DFT results

formula	space group	system	theory	remark	result
tetragonal MgZn2Te3	I-4m2	-	LDA (VWN)	-	calculated min. direct gap 1.323 eV
Sc2Fe2CSn2	C2/m	spins alternating (010) planes	PBEsol	-	density of electronic states g(E) within roughly 0.4 eV on either side of the Fermi level 0.762 states/eV per atom; largest on-site spin moment 0.878 μ_B; energy relative to the ferromagnetically initialized state 18.23 meV per Fe atom
rhombohedral ZrTa3CrN5	R3m	-	r2SCAN	doubtful: two programs disagree under PBEsol	density of electronic states g(E) within roughly 0.2 eV on either side of the Fermi level 0.394 states/eV per atom; largest on-site spin moment 2.759 μ_B
monoclinic W2S	C2/m	-	LDA	-	density of electronic states g(E) within roughly 0.4 eV on either side of the Fermi level 0.546 states/eV per atom
rhombohedral AgLuTe2	R-3m	-	WC	-	calculated min. direct gap 1.533 eV
monoclinic Ag7Au	C2/m	-	PBEsol	-	calculated VBM–CBM gap 0.00 eV
tetragonal Y3PdAg2	P4/mmm	-	r2SCAN	-	density 7.078 g cm⁻³; mean distance to the closest neighbouring atom 3.081 Å; lattice parameter a 3.559 Å; unit cell dimension c 10.90 Å; average of the 8 shortest interatomic distances from the Pd site 3.039 Å
hexagonal Pd2Ge	P6_3/mmc	-	LDA	-	density of electronic states g(E) within roughly 0.2 eV on either side of the Fermi level 0.549 states/eV per atom
tetragonal V5CoSi2	P-4m2	+3.6% uniaxial deformation along [110]	r2SCAN	-	calculated VBM–CBM gap 0.00 eV
triclinic C16H11BrO	P1	-	r²SCAN+rVV10	-	ΔE_f -0.08 eV per atom
rhombohedral SnAt2	R-3m	-	rVV10	-	CBM effective mass 0.17 m_e
monoclinic Au6InSn2	C2/m	-	PBEsol	-	V/N 19.7 Å^3/atom